First-principles data

| Formula | System | Functional | Remark | Result |
|---|---|---|---|---|
| reaction Al(C2H5)(EtCp)* → Al(C2H5)* + (EtCp)* on Al-terminated NiAl(100) | - | harmonic transition-state theory on RPBE//rev-vdW-DF2 | an adsorbate's ring lies on the surface, and has nearly left its metal; no saddle, as the path falls straight to the products | log₁₀ of the forward rate constant kf (s⁻¹) at 200 °C 12.8; log₁₀ of the forward rate constant kf (s⁻¹) at 300 °C 12.8; log₁₀ of the forward rate constant kf (s⁻¹) at 400 °C 12.9 |
| the reaction SiH3CH3* → SiH2CH3* + H* on Ni-terminated δ-Ni2Si(100) (axes b < a < c) precovered with 5.7 CO per nm² | 1.05 nm² cell | harmonic transition-state theory on r2SCAN+rVV10//rev-vdW-DF2 | the same calculation in rev-vdW-DF2 missed its lab check on clean surfaces' barriers; the layer rearranges into a higher form than its reference, and a lower one may exist; no saddle was found on the path | log₁₀ of the forward rate constant kf (s⁻¹) at 200 °C 12.8; log₁₀ of the forward rate constant kf (s⁻¹) at 300 °C 12.9; log₁₀ of the forward rate constant kf (s⁻¹) at 400 °C 13.1; log10(k_rev/s⁻¹) at 300 °C, per site at unit coverages 12.6; base-10 logarithm of the reaction probability per incident gas molecule at 300 °C, if not blocked by the layer 0.0 |
| CH₃CH₂I* dissociation into C₂H₅* + I* on the Ir(111) surface at an acac coverage of 3.1 nm⁻² | 1.61 nm² cell, acac: acetylacetonate | harmonic transition-state theory on rev-vdW-DF2 | this method missed its lab check on clean surfaces' barriers; the layer has a lower arrangement that the search missed; the layer rearranges into a higher form than its reference, and a lower one may exist; the search may have missed a lower arrangement of the layer; further bonds break past the saddle | log₁₀ of the forward rate constant kf (s⁻¹) at 200 °C 3.4; log₁₀ of the forward rate constant kf (s⁻¹) at 300 °C 4.8; log₁₀ of the forward rate constant kf (s⁻¹) at 400 °C 5.8; base-10 logarithm of the reaction probability per incident gas molecule at 300 °C, if not blocked by the layer -8.7 |
| the reaction Al(CH3)2* + RhCl(CO)2* → Al(CH3)2Cl* + Rh(CO)2* on Rh(100) | - | harmonic transition-state theory on r2SCAN+rVV10//rev-vdW-DF2 | the same calculation in rev-vdW-DF2 missed its lab check on barriers | 200 °C forward rate constant per site at unit coverages, log10(k/s⁻¹) 7.5; 300 °C forward rate constant per site at unit coverages, log10(k/s⁻¹) 8.2; 400 °C forward rate constant per site at unit coverages, log10(k/s⁻¹) 8.7; log10(k_rev/s⁻¹) at 300 °C, per site at unit coverages 6.5 |
| reaction AlCl3* → AlCl2* + Cl* on Al-terminated RuAl(100) precovered with 1.9 dmbd per nm² | 1.61 nm² cell, dmbd: 2,3-dimethylbutadiene | harmonic transition-state theory on rev-vdW-DF2 | this method missed its lab check on clean surfaces' barriers; the saddle has no imaginary mode on a rigid slab; the layer rearranges into a higher form than its reference, and a lower one may exist; may be too fast, as any rise to the separated fragments isn't counted | log₁₀ of the forward rate constant kf (s⁻¹) at 200 °C 1.7; log₁₀ of the forward rate constant kf (s⁻¹) at 300 °C 3.6; log₁₀ of the forward rate constant kf (s⁻¹) at 400 °C 5.0; base-10 logarithm of the reaction probability per incident gas molecule at 300 °C, if not blocked by the layer 0.0 |
| elementary reaction Al(CH₃)₂(ads) + ZrI₄(ads) → Al(CH₃)₂I(ads) + ZrI₃(ads) on the Al-terminated (110) surface of ZrAl₃ (D0_23) | - | harmonic transition-state theory on rev-vdW-DF2 | this method missed its lab check on barriers; close to its periodic image, so may depend on the cell's size; only an estimate, as no saddle converged | 200 °C forward rate constant per site at unit coverages, log10(k/s⁻¹) 5.9; 300 °C forward rate constant per site at unit coverages, log10(k/s⁻¹) 6.9; 400 °C forward rate constant per site at unit coverages, log10(k/s⁻¹) 7.7; log10(k_rev/s⁻¹) at 300 °C, per site at unit coverages 9.6 |
| reaction NiCp(NO)* → Ni(Cp)* + NO* on Ni/Si-terminated NiSi(111) precovered with 4.3 I per nm² | 1.16 nm² cell | harmonic transition-state theory on RPBE//rev-vdW-DF2 | the layer rearranges into a higher form than its reference, and a lower one may exist; a lower path, on which other bonds change too, may exist; may be too fast, as any rise to the separated fragments isn't counted | log₁₀ of the forward rate constant kf (s⁻¹) at 200 °C 6.5; log₁₀ of the forward rate constant kf (s⁻¹) at 300 °C 7.5; log₁₀ of the forward rate constant kf (s⁻¹) at 400 °C 8.3; base-10 logarithm of the reaction probability per incident gas molecule at 300 °C, if not blocked by the layer -11.0 |
| reaction AlH3(N(CH3)3)* → AlH3* + N(CH3)3* on Al-terminated θ-CuAl2(001) precovered with 1.1 hfac per nm² | 1.83 nm² cell, hfac: hexafluoroacetylacetonate | harmonic transition-state theory on r2SCAN+rVV10//rev-vdW-DF2 | the same calculation in rev-vdW-DF2 missed its lab check on clean surfaces' barriers; the saddle has no imaginary mode on a rigid slab; may be too fast, as any rise to the separated fragments isn't counted | log₁₀ of the forward rate constant kf (s⁻¹) at 200 °C 1.1; log₁₀ of the forward rate constant kf (s⁻¹) at 300 °C 3.2; log₁₀ of the forward rate constant kf (s⁻¹) at 400 °C 4.8; base-10 logarithm of the reaction probability per incident gas molecule at 300 °C, if not blocked by the layer 0.0 |
| reaction Hf(cyclo[CCHCHCHCH])(Cp)* → Hf(cyclo[CCHCHCHCH])* + (Cp)* on Hf/N-terminated HfN(100) | - | harmonic transition-state theory on rev-vdW-DF2 | this method missed its lab check on barriers; DFT didn't follow the whole path | log₁₀ of the forward rate constant kf (s⁻¹) at 200 °C -1.0; log₁₀ of the forward rate constant kf (s⁻¹) at 300 °C 1.4; log₁₀ of the forward rate constant kf (s⁻¹) at 400 °C 3.1 |
| reaction Mo((CH3)3CN)2(N(CH3)2)2* → Mo((CH3)3CN)2(N(CH3)2)* + N(CH3)2* on Si-terminated tetragonal MoSi2(112) precovered with 1.8 (CH3)3CN per nm² | 1.65 nm² cell | harmonic transition-state theory on rev-vdW-DF2 | this method missed its lab check on clean surfaces' barriers; the surface itself rearranges; the barrier may be far too high, as the path may not begin at the reactant's lowest pose; the layer rearranges into a higher form than its reference, and a lower one may exist; may be too fast, as any rise to the separated fragments isn't counted | log₁₀ of the forward rate constant kf (s⁻¹) at 200 °C 2.8; log₁₀ of the forward rate constant kf (s⁻¹) at 300 °C 4.6; log₁₀ of the forward rate constant kf (s⁻¹) at 400 °C 5.8 |
| AlI₃* → AlI₂* + I* on Al/Rh-terminated RhAl(110) with 3.0 preadsorbed CH₂CHCH₂ per nm² | 1.01 nm² cell | harmonic transition-state theory on r2SCAN+rVV10//rev-vdW-DF2 | the same calculation in rev-vdW-DF2 missed its lab check on clean surfaces' barriers; no saddle, and the path may rise further; may be too fast, as any rise to the separated fragments isn't counted | log₁₀ of the forward rate constant kf (s⁻¹) at 200 °C 3.2; log₁₀ of the forward rate constant kf (s⁻¹) at 300 °C 4.8; log₁₀ of the forward rate constant kf (s⁻¹) at 400 °C 5.9; base-10 logarithm of the reaction probability per incident gas molecule at 300 °C, if not blocked by the layer 0.0 |
| Ru(0001) surface step CH₃OH(a) → CH₂OH(a) + H(a) (1.9 MeCp/nm² preadsorbed) | 1.59 nm² cell | harmonic transition-state theory on r2SCAN+rVV10//rev-vdW-DF2 | the same calculation in rev-vdW-DF2 missed its lab check on clean surfaces' barriers | log₁₀ of the forward rate constant kf (s⁻¹) at 200 °C 6.8; log₁₀ of the forward rate constant kf (s⁻¹) at 300 °C 7.7; log₁₀ of the forward rate constant kf (s⁻¹) at 400 °C 8.3; log10(k_rev/s⁻¹) at 300 °C, per site at unit coverages 3.8 |
| elementary step CH₃CH(CH₃)NCHCNCH(CH₃)CH₃* → CH₃CH(CH₃)NCHCNC(CH₃)CH₃* + H* at the Co/Si-terminated (110) surface of CoSi₂ | - | harmonic transition-state theory on rev-vdW-DF2 | this method missed its lab check on barriers | log₁₀ of the forward rate constant kf (s⁻¹) at 200 °C 3.2; log₁₀ of the forward rate constant kf (s⁻¹) at 300 °C 4.8; log₁₀ of the forward rate constant kf (s⁻¹) at 400 °C 6.0; log10(k_rev/s⁻¹) at 300 °C, per site at unit coverages 7.4 |
| reaction H2* → 2 H* on Al-terminated γ-TiAl(110) precovered with 13.9 N per nm² | 1.37 nm² cell | harmonic transition-state theory on RPBE//rev-vdW-DF2 | the surface itself rearranges; the layer rearranges into a lower form than its reference; an adsorbed state may be short-lived; the layer has a lower arrangement that the search missed; counts from the reactant's rearranged layer; the top may be too high, as its layer is in a higher form than the reactant's; may include a further rebuilding of the surface; a lower path may have been missed | log₁₀ of the forward rate constant kf (s⁻¹) at 200 °C 11.6; log₁₀ of the forward rate constant kf (s⁻¹) at 300 °C 11.7; log₁₀ of the forward rate constant kf (s⁻¹) at 400 °C 11.8 |
| elementary step SiH₃F* → SiH₃* + F* on the Si-terminated (210) surface of HfSi (cell with b < c < a) | - | harmonic transition-state theory on rev-vdW-DF2 | this method missed its lab check on barriers | log₁₀ of the forward rate constant kf (s⁻¹) at 200 °C 7.7; log₁₀ of the forward rate constant kf (s⁻¹) at 300 °C 8.6; log₁₀ of the forward rate constant kf (s⁻¹) at 400 °C 9.2; log10(k_rev/s⁻¹) at 300 °C, per site at unit coverages 5.6; log10 of the reactive sticking probability at 300 °C 0.0 |
| Mo(CH₂CHCHCH₂)₂(a) → Mo(CH₂CHCHCH₂)(CH₂CHCCH₂)(a) + H(a) on the Mo(110) facet | - | harmonic transition-state theory on optB88-vdW//rev-vdW-DF2 | the same calculation in rev-vdW-DF2 missed its lab check on barriers | log₁₀ of the forward rate constant kf (s⁻¹) at 200 °C 7.7; log₁₀ of the forward rate constant kf (s⁻¹) at 300 °C 8.6; log₁₀ of the forward rate constant kf (s⁻¹) at 400 °C 9.3; log10(k_rev/s⁻¹) at 300 °C, per site at unit coverages 5.7 |
| reaction Rh(CH2CHCH2)(CO)2* → Rh(CO)2* + CH2CHCH2* on Si-terminated MnP-type RhSi(011) (axes b < a < c) precovered with 12.6 H per nm² | 1.58 nm² cell | harmonic transition-state theory on RPBE//rev-vdW-DF2 | the layer rearranges into a higher form than its reference, and a lower one may exist; the surface itself rearranges; only an estimate, as no saddle converged; may be too fast, as any rise to the separated fragments isn't counted; the reactant is unbound in this method, so this means little | log₁₀ of the forward rate constant kf (s⁻¹) at 200 °C 11.2; log₁₀ of the forward rate constant kf (s⁻¹) at 300 °C 11.7; log₁₀ of the forward rate constant kf (s⁻¹) at 400 °C 12.1 |
| reaction Ti(CH3)Cp2* → Ti(CH3)(Cp)* + (Cp)* on Si/Ti-terminated C54-TiSi2(131) (axes a < b < c) | - | harmonic transition-state theory on optB88-vdW//rev-vdW-DF2 | the same calculation in rev-vdW-DF2 missed its lab check on barriers; an adsorbate's ring lies on the surface, and has nearly left its metal | log₁₀ of the forward rate constant kf (s⁻¹) at 200 °C 11.3; log₁₀ of the forward rate constant kf (s⁻¹) at 300 °C 11.6; log₁₀ of the forward rate constant kf (s⁻¹) at 400 °C 11.8 |
| reaction CoCp(CO)2* → CoCp(CO)* + CO* on Co/Si-terminated CoSi(100) precovered with 5.1 I per nm² | 1.56 nm² cell | harmonic transition-state theory on rev-vdW-DF2 | this method missed its lab check on clean surfaces' barriers; may be too fast, as any rise to the separated fragments isn't counted | log₁₀ of the forward rate constant kf (s⁻¹) at 200 °C 6.0; log₁₀ of the forward rate constant kf (s⁻¹) at 300 °C 7.1; log₁₀ of the forward rate constant kf (s⁻¹) at 400 °C 8.0; base-10 logarithm of the reaction probability per incident gas molecule at 300 °C, if not blocked by the layer -7.7 |
| dissociation of adsorbed Ta(CH₃OH)(CH₃O)₃(NH) to adsorbed Ta(CH₃O)₃(NH) and CH₃OH on N-terminated ε-TaN(10-11) | - | harmonic transition-state theory on r2SCAN+rVV10//rev-vdW-DF2 | the same calculation in rev-vdW-DF2 missed its lab check on barriers | log₁₀ of the forward rate constant kf (s⁻¹) at 200 °C 9.2; log₁₀ of the forward rate constant kf (s⁻¹) at 300 °C 9.9; log₁₀ of the forward rate constant kf (s⁻¹) at 400 °C 10.4; log10(k_rev/s⁻¹) at 300 °C, per site at unit coverages 0.9 |
| Mo(C₆H₆)_ads → Mo_ads + C₆H₆_ads step on the Si-terminated Mo₅Si₃(110) surface | - | harmonic transition-state theory on rev-vdW-DF2 | this method missed its lab check on barriers; only an estimate, as no saddle converged | log₁₀ of the forward rate constant kf (s⁻¹) at 200 °C -13.0; log₁₀ of the forward rate constant kf (s⁻¹) at 300 °C -8.6; log₁₀ of the forward rate constant kf (s⁻¹) at 400 °C -5.4 |
| the reaction Nb(CH3)3Cl2* → Nb(CH3)3Cl* + Cl* on Si-terminated NbSi2(10-12) precovered with 3.3 N(CH3)2 per nm² | 1.53 nm² cell | harmonic transition-state theory on RPBE//rev-vdW-DF2 | the layer rearranges into a higher form than its reference, and a lower one may exist; the surface itself rearranges; the search may have missed a lower arrangement of the layer; may be too fast, as any rise to the separated fragments isn't counted; the reactant is unbound in this method, so this means little | log₁₀ of the forward rate constant kf (s⁻¹) at 200 °C 13.0; log₁₀ of the forward rate constant kf (s⁻¹) at 300 °C 13.1; log₁₀ of the forward rate constant kf (s⁻¹) at 400 °C 13.1 |
| SiH₂I₂* → SiH₂I* + I* on Br-precovered, Si-terminated TaSi₂(10-12) (7.9 Br/nm²) | 1.53 nm² cell | harmonic transition-state theory on rev-vdW-DF2 | this method missed its lab check on clean surfaces' barriers; the surface itself rearranges; an adsorbed state may be short-lived; it may split as it lands; the layer has a lower arrangement that the search missed; the layer rearranges into a higher form than its reference, and a lower one may exist; may include a further rebuilding of the surface; only an estimate, as no saddle converged | log₁₀ of the forward rate constant kf (s⁻¹) at 200 °C -13.9; log₁₀ of the forward rate constant kf (s⁻¹) at 300 °C -9.4; log₁₀ of the forward rate constant kf (s⁻¹) at 400 °C -6.3 |
| reaction cyclo[CH2CH2CHCHCH]* → CpH* + H* on Si-terminated ZrSi2(021) (axes c < a < b) | - | harmonic transition-state theory on r2SCAN+rVV10//rev-vdW-DF2 | the same calculation in rev-vdW-DF2 missed its lab check on barriers | log₁₀ of the forward rate constant kf (s⁻¹) at 200 °C 2.2; log₁₀ of the forward rate constant kf (s⁻¹) at 300 °C 4.1; log₁₀ of the forward rate constant kf (s⁻¹) at 400 °C 5.5; log10(k_rev/s⁻¹) at 300 °C, per site at unit coverages 1.1 |